First-principles data

crystal	case	theory	remark	(φn^top − φn^bottom)/e at zero displacement field [V]
a shorted capacitor of polar (Pca21) Hf0.5Zr0.5O2 (111) between Ru(0001) electrodes	6 cation planes thick, ordered alloy, hcp Ru strained to fit the film, abrupt single-domain model, polarization counted from cubic fluorite, with 1 O removed for each outermost cation at its top interface	RPBE on r2SCAN+rVV10 geometries	not checked against measurements; such voltages were far off in lab checks, mostly with the wrong sign	-0.30
(001)-oriented polar orthorhombic Hf0.5Zr0.5O2 (space group Pca2_1) between short-circuited titanium-terminated TiN(111) electrodes	8 cation planes thick, ordered alloy, rock-salt TiN strained to fit the film, abrupt single-domain model, polarization counted from cubic fluorite, with 1/2 F added for each outermost cation at its top interface	RPBE on r2SCAN+rVV10 geometries	not checked against measurements; sensitive to spin; such voltages were far off in lab checks, mostly with the wrong sign	-0.07